Calculated properties

wurtzite gallium nitride, Mg-Mn pair (Mg$_{Ga}$–Mn$_{Ga}$), charge 0, spin 3/2, about Cs symmetry, nucleus: Mn with 4 N at 1.81 to 1.94 Å, part of the defect and with the most spin by DFT-HSE06 (remark: transition-metal guests' couplings missed their lab check; the orbital term is left out, and may be large) => principal value of A(⁵⁵Mn) with the smallest absolute value -34.9 MHz, ⁵⁵Mn A-tensor principal component (middle by magnitude) -65.6 MHz, strongest principal component of the manganese-55 hyperfine interaction -168 MHz, core-polarization contribution to the ⁵⁵Mn isotropic hyperfine constant -253 MHz